Al substituting for W at the tetragonal WSi₂(110)/Ti-terminated TiN(111) coincidence interface, Γ = 1/0.71 atoms/nm², 4:9 interface supercell, twisted by 0.2°, TiN lattice strained 1.2% and 0.4% by r²SCAN (remark: not checked against measurements; an idealized interface, with no sites tried inside the TiN) => ΔE_seg for the lowest-energy segregation site, bulk WSi₂ substitutional reference (negative = attractive) -2.24 eV
gas-phase protolysis Ru(Me-amd)2(CO)2 + HCOOH → Ru(Me-amd)(HCOO)(CO)2 + HMe-amd, HMe-amd: N,N'-dimethylacetamidine, Me-amd: N,N'-dimethylacetamidinate by PW6B95-D3(BJ)//ωB97X-D3(BJ) (remark: the same calculation in ωB97M-V missed its lab check on transition metals' reaction enthalpies) => ΔH_rxn at 298 K 3.7 kJ mol⁻¹
(011) twin-boundary diffusion of interstitial C in MnP-type NiSi by RPBE (remark: not checked against measurements) => diffusion barrier along [100] 1.21 eV, diffusion barrier along [011̄] 1.36 eV, migration barrier along the easiest direction, referenced to bulk 0.31 eV, migration barrier in the easiest direction minus the bulk's, plus the segregation energy -0.28 eV
gas-phase ion-pair formation e⁻ + LaCl2(OEt) → LaCl2⁺ + OEt⁻ + e⁻ by PBE0-D3(BJ)//ωB97X-D3(BJ) (remark: not checked against measurements) => 0 K thermochemical threshold energy 9.24 eV